Simulation summary

CrSb2O2Se3 [I4/mmm, tetragonal] by r²SCAN => formation energy -0.69 eV/atom
Na2CdZrS4 [P2/m, monoclinic] by r²SCAN => formation energy -1.45 eV/atom
Rh3Au2In8 [Cmmm, orthorhombic] by r²SCAN => formation energy -0.39 eV/atom
Ba2AuZn3Al4 [P-4m2, tetragonal] by r²SCAN => formation energy -0.34 eV/atom